Within GGA-PBE, Ga on the Al site (Ga_Al) in ruthenium aluminide [P4/mmm] (under -2.4% of biaxial strain in the (001) plane, 1 in 16) (remark: doubtful: it includes the strain energy of another functional's geometry) is found to have a ΔE_sub of 0.77 eV.

Within DFT-LDA, Mg on the Ge site (Mg_Ge) in ordered Si0.5Ge0.5 [R-3m] (1 in 14) (remark: doubtful: it includes the strain energy of another functional's geometry) is found to have a ΔE_sub of 1.86 eV.

Within GGA-PBE, Zr on the Ca site (Zr_Ca) in CaMg2 [P63/mmc] (1 in 12) is found to have a density of electronic states g(E) within roughly 0.4 eV on either side of the Fermi level of 0.716 states/eV per atom.

Within rVV10, a sheet of CrOCl [Pmmn] (2 layers) is found to have a cleavage energy Ecl of 0.30 J/m².

Within GGA-PBEsol, Cd2HgZnS4 [Amm2] is found to have a volume per atom of 23.5 Å^3/atom.

Within PBE+D3(BJ), HfSn2S2Se4 [Cm] (remark: doubtful) is found to have a mh* (harmonic average over directions) of 0.860 m_0.

Within PBE+SOC, a thin (001)-oriented layer of tantalum carbide (about 11 Å thick) is found to have a density of electronic states g(E) within roughly 0.2 eV on either side of the Fermi level of 0.351 states/eV per atom.

A neutral Ge vacancy (V_Ge) in GeSi2C2Sn [P3m1] (24-atom cell, from the pure elements) was studied in MS2 (remark: doubtful: it includes the strain energy of another functional's geometry), where its energy of formation equals 1.28 eV.

When SiO2 (quartz, P3121) is measured, the mean surface energy is 0.78 J/m² (powder). Within LAK, α-quartz silica (0001) [P3121] (12.7 Å film) (remark: doubtful: it includes the strain energy of another functional's geometry) is found to have a surface energy of 2.60 J/m².

ordered Sb2Se1.5Te1.5 (010) [C2/m] (8.3 Å film) was studied in GGA-PBE, where its IP equals 4.91 eV.

A neutral S-on-Mo antisite in 2H-MoS2 [P63/mmc] (under +1% of biaxial strain in the (0001) plane, 24-atom cell) was studied in DFT-LDA, where its calculated ε(lowest unoccupied) − ε(highest occupied) equals 0.000 eV.

Within MACE-MPA-0 (machine-learned potential), Cd2Zn4Se3Te3 [P3m1] is found to have a single-crystal elastic constant C44 of 15.12 GPa and a ν_VRH of 0.322.

Within GGA-PBEsol, Si substituting for Sb in Li3SbS3 [R-3] (1 in 4) is found to have a net magnetic moment of the simulation cell (spin only) of 1.001 Bohr magnetons and a largest atomic spin magnetic moment of 0.247 Bohr magnetons.

Within GGA-PBE, a 2D slab of Hf6Ta2TeSSe14 is found to have a work function Φ of 4.95 eV.

Within SevenNet-0+D3(BJ) (machine-learned potential), ZrSnSSe3 [Cm] is found to have a volume per atom of 24.1 Å^3/atom.

Within revPBE, Ga4AlP5 [R3m] is found to have an effective mass of electrons of 0.39 m_0.

Within HSE, the (11-20) surface of CuPt-ordered In2PAs [R3m] (6.3 Å film) is found to have a calculated minimum direct energy gap of 1.477 eV.

Fe2Ni [P-3m1] was studied in GGA-PBEsol, where its density of electronic states g(E) within roughly 0.2 eV on either side of the Fermi level equals 1.269 states/eV per atom, its average vF equals 2.576 10⁵ m/s, its spin polarization near EF equals -70.60 % and its largest atomic spin magnetic moment equals 2.567 Bohr magnetons.

Co3Cu2 [C2/m] was studied in GGA-PBE, where its density of electronic states g(E) within roughly 0.2 eV on either side of the Fermi level equals 0.988 states/eV per atom, its spin polarization near EF equals -68.50 % and its largest atomic spin magnetic moment equals 1.613 Bohr magnetons.

N on the O site (N_O) (next to 4 Mg and 2 Zn) in ordered Mg0.5Zn0.5O [P4/mmm] (1 in 16) was studied in SevenNet-0 (machine-learned potential), where its ΔE_sub equals 4.55 eV.

SbSn2 [P2] was studied in GGA-PBEsol, where its average distance from Sn to its 6 nearest neighbors equals 3.076 Å.

Within PET-OMat-S (machine-learned potential), MnP-type nickel monosilicide (110) (8.4 Å film) is found to have a surface energy of 1.71 J/m².

As measured, undoped SiC (4H, P63mc) has a band gap of 3.23 eV (approximate). Within TPSS, B substituting for Si in SiC [I-4m2] (under +1% of biaxial strain in the (001) plane, 12.5% B) is found to have a calculated largest energy gap near the Fermi level of 0.912 eV and a calculated ε(lowest unoccupied) − ε(highest occupied) of 0.000 eV.

Within PET-OMAD-S (machine-learned potential), GaAl2P2As (010) [Imm2] (9.8 Å film) is found to have a surface energy of 0.89 J/m².

ordered PbSe0.2Te0.8 (100) [C2/m] (19.8 Å film) was studied in GGA-PBE, where its surface energy equals 0.29 J/m².

Ge3SSeTe (010) [Cm] (5.9 Å film) was studied in PET-OMAD-S (machine-learned potential), where its surface energy equals 0.49 J/m².

Within GGA-PBE, Al3In [R-3m] (under -1.5% of biaxial strain in the (111) plane) is found to have a density of electronic states g(E) within roughly 0.4 eV on either side of the Fermi level of 0.446 states/eV per atom.

Within GGA-PBEsol, a neutral Te vacancy (next to 3 Ge and 3 Sb) in a sheet of GeSb2SeTe3 (28-atom cell) (remark: doubtful) is found to have an electron affinity of 5.41 eV.

cupric oxide (101) [P42/mmc] (15.1 Å film) was studied in rSCAN, where its density of electronic states g(E) within roughly 0.2 eV on either side of the Fermi level equals 0.566 states/eV per atom.

Within PET-OMat-S (machine-learned potential), Pd2Cu3 [R-3m] is found to have a volume per atom of 13.4 Å^3/atom.

Within GGA-PBEsol, thorium digermanide (110) [I41/amd] (7.1 Å film) is found to have a calculated band gap of 0.00 eV.

As on the S site (As_S) (7-fold site) in dicesium trisulfide [Cmc21] (16.7% As) was studied in GGA-PBE, where its calculated largest energy gap near the Fermi level equals 0.586 eV and its calculated ε(lowest unoccupied) − ε(highest occupied) equals 0.546 eV.